We ran r2SCAN+rVV10 on aluminum tribromide (AlBr$_3$) (C2/m) and found that its calculated energy gap is 4.14 eV.
When Ta3NbN4 (C2) is calculated with HSE06@PBE, the calculated energy gap is 0.91 eV.
We ran HSE06@PBE on the (0001) surface plane of A-type yttria (17.7 Å film) and found that its calculated energy gap is 5.76 eV. When bulk Y2O3 (Ia-3) is measured, the band gap is 5.6 eV (approximate).
When the (11-20) surface of wurtzite CdSe (P63mc) (8.6 Å film) is calculated with HSE06@PBE, the calculated energy gap is 2.35 eV. Experiment gives bulk CdSe (hexagonal, P63mc) a band gap of 1.74 eV.
We ran DFT (LDA) on the (101) surface of ZrGeSb (P4/nmm) (3.5 Å film) and found that its calculated energy gap is 0.00 eV.
When a slab cut parallel to the (111) plane of tin (Sn) (about 8 Å thick) is calculated with DFT-HSE06, the calculated energy gap is 0.00 eV.
When a slab cut parallel to the (100) plane of Ta1 W1 (about 8 Å thick, with V for the outermost Ta) is calculated with DFT-PBEsol, the calculated energy gap is 0.00 eV.
When the (11-20) surface plane of In1 N3 Sc1 Y1 (P3m1) (5.0 Å film) is calculated with DFT-PBE, the calculated energy gap is 0.42 eV.
When a freestanding sheet of Bi4 Sb2 Te9 (C2/m) (2 layers) is calculated with r2SCAN+D3(BJ), the calculated energy gap is 0.77 eV.
When Ge1 N4 Si2 (P2$_1$/m) is calculated with HSE06@PBE, the calculated energy gap is 5.00 eV.
We ran PBE0 on titanium dioxide (TiO$_2$) (P4$_2$/nmc) and found that its calculated energy gap is 4.71 eV. Measurements on TiO2 (phase not stated) find a band gap of 3.0 eV (bulk).
When Ge2 Mg1 O4 Sn1 (Amm2) is calculated with PBE0, the calculated energy gap is 2.81 eV.
When the (11-20) surface plane of Hg1 Mg1 Se1 Te1 (R3m) (11.1 Å film) is calculated with DFT-PBEsol, the calculated energy gap is 1.00 eV.
When the (110) surface of LiAg2Cd (Fm-3m) (4.6 Å film) is calculated with DFT-PBEsol, the calculated energy gap is 0.00 eV.
We ran DFT-PBEsol on the (0001) surface of SnGe (R-3m) (14.4 Å film, hydrogen-capped) (remark: doubtful: so small a gap may close between the k-points) and found that its calculated energy gap is 0.06 eV.
We ran DFT-PBE on the (100) surface plane of Nb1 O5 V1 (Pmn2$_1$) (9.3 Å film) and found that its calculated energy gap is 1.75 eV.
We ran revPBE on the (100) surface plane of As4 La1 Sr2 Ta1 (C2/m) (14.3 Å film) and found that its calculated energy gap is 0.00 eV.
We ran rSCAN on the (001) surface of C49 TiSi2 (Cmcm) (5.3 Å film) and found that its calculated energy gap is 0.00 eV. When bulk TiSi2 (C49, Cmcm) is measured, the band gap is 0 eV (metallic, no gap).
We ran DFT (LDA) on Ni2 Pd1 Pt1 Si4 Ti4 (Pm) and found that its calculated energy gap is 0.00 eV.
We ran DFT-HSE06 on Bi1 Sc3 Se2 Te4 (Pm) and found that its calculated energy gap is 1.64 eV.
When the (001) surface plane of tetragonal barium peroxide (I4/mmm) (10.3 Å film) is calculated with DFT-PBEsol, the calculated energy gap is 2.16 eV.
We ran DFT-PBE on Ge2 Nb3 Se2 Ta1 (C2) and found that its calculated energy gap is 0.00 eV.
When the (110) surface plane of hafnium silicate (HfSiO$_4$) (I4$_1$/amd) (9.3 Å film) is calculated with HSE06@PBE, the calculated energy gap is 6.29 eV. In the lab, bulk HfSiO4 (amorphous) shows a band gap of 6.0 eV.
When tantala (Ta$_2$O$_5$) (Cmmm) is calculated with DFT-PBE, the calculated energy gap is 2.24 eV. In experiments on Ta2O5 (phase not stated), the band gap is 4.0 eV (approximate).
When tungsten(VI) oxide (WO$_3$) (Pm-3m) is calculated with DFT-r2SCAN, the calculated energy gap is 0.92 eV. In the lab, WO3 (P21/c) shows a band gap of 2.76 eV.
We ran rev-vdW-DF2 on a freestanding sheet of boron phosphide (BP) (P6$_3$/mmc) (2 layers) and found that its calculated energy gap is 0.45 eV. Experimentally, bulk BP (sphalerite) has a band gap of 2.1 eV (298 K, approximate).
We ran PBEsol0 on the (100) surface of Li3PS4 (I-42m) (5.5 Å film) and found that its calculated energy gap is 4.46 eV.
When the (010) surface plane of lithium zinc germanate (Li$_2$ZnGeO$_4$) (C2/m) (4.4 Å film) is calculated with HSE06@PBE, the calculated energy gap is 3.38 eV.
We ran DFT-PBE on the (11-20) surface plane of Pd1 Se1 Te1 (P3m1) (7.8 Å film) and found that its calculated energy gap is 0.00 eV.
We ran DFT (LDA) on the (111) surface plane of L12 TaCo$_3$ (Pm-3m) (10.4 Å film) and found that its calculated energy gap is 0.00 eV.
When molybdite (molybdenum(VI) oxide) is calculated with DFT (LDA), the calculated energy gap is 1.54 eV. In the lab, it shows a band gap of 2.9 eV (direct).
When Mo3 Se6 Te2 W1 (Pm) is calculated with DFT (LDA), the calculated energy gap is 0.69 eV.